First-principles data

Q: What does DD-RSH-CAM give for B_Sb in monoclinic BiSbTe3 in P2/m (atomically ordered alloy) (remark: a further charge may be stable; this method missed its lab check)?
A: The only thermodynamically stable charge state is 0.00 e.

Q: What does DD-RSH-CAM give for Sc_Al in cubic ordered Ga0.875Al0.125As in F-43m (atomically ordered alloy)?
A: The only thermodynamically stable charge state is 0.00 e.

Q: What does DD-RSH-CAM give for Cd_Zn in cubic zinc selenide?
A: The only thermodynamically stable charge state is 0.00 e.

Q: What does DD-RSH-CAM give for interstitial K in zinc-blende GaP in F-43m (remark: the carriers may be the host's own; a lower state may be missing; a further charge may be stable; this method missed its lab check)?
A: The only thermodynamically stable charge state is 1 e.

Task: estimate the r2SCAN+rVV10 with HSE06 band edges result for Y_Al in tetragonal ordered Ga0.5Al0.5Sb in P-4m2 (atomically ordered alloy).
Answer: only thermodynamically stable charge state 0.00 e

Task: estimate the DD-RSH-CAM result for Be_Zn in cubic zinc telluride.
Answer: only thermodynamically stable charge state 0.00 e

Q: What does DD-RSH-CAM give for In on Al's site in Ga3AlP4 in P-43m (an ordered alloy)?
A: The only thermodynamically stable charge state is 0.00 e.

Task: estimate the r2SCAN with HSE06 band edges result for Y_Al in cubic ordered In0.25Al0.75P in P-43m (atomically ordered alloy).
Answer: only thermodynamically stable charge state 0.00 e

Q: What does DD-RSH-CAM give for Bi_As in tetragonal ordered AlSb0.5As0.5 in P-4m2 (atomically ordered alloy)?
A: The only thermodynamically stable charge state is 0.00 e.

Task: estimate the r2SCAN with HSE06 band edges result for Li_i in rhombohedral Pb2ZrTiO6 (PZT 50/50) in R3m (remark: a lower state may be missing; a further charge may be stable).
Answer: only thermodynamically stable charge state 1 e

Q: What does DD-RSH-CAM give for O_Se in rhombohedral bismuth selenide (6c Wyckoff site, 3 Bi neighbors, mean distance 2.85 Å) (remark: a lower state may be missing; this method missed its lab check)?
A: The only thermodynamically stable charge state is 0.00 e.

Q: What does HSE06 give for Se_S in B1 lead sulfide (remark: this method missed its lab check)?
A: The only thermodynamically stable charge state is 0.00 e.

Task: estimate the HSE06 result for Be on Pb's site in rock-salt PbSe in Fm-3m (remark: this method missed its lab check).
Answer: only thermodynamically stable charge state 0.00 e

Q: What does r2SCAN with HSE06 band edges give for Ba_Pb in tetragonal lead titanate in P4mm?
A: The only thermodynamically stable charge state is 0.00 e.

Task: estimate the r2SCAN+rVV10 with HSE06 band edges result for P_Bi in rhombohedral bismuth telluride in R-3m (remark: this method missed its lab check).
Answer: only thermodynamically stable charge state 0.00 e

Q: What does HSE06 give for Mn_Cd in cadmoselite (cadmium selenide) (remark: this method missed its lab check)?
A: The only thermodynamically stable charge state is 0.00 e.

Task: estimate the DD-RSH-CAM result for Ni on Zn's site in MgZn7Se8 in F-43m (an ordered alloy, on the 24g site with 4 Se neighbours at a mean 2.46 Å) (remark: this method missed its lab check).
Answer: only thermodynamically stable charge state 0.00 e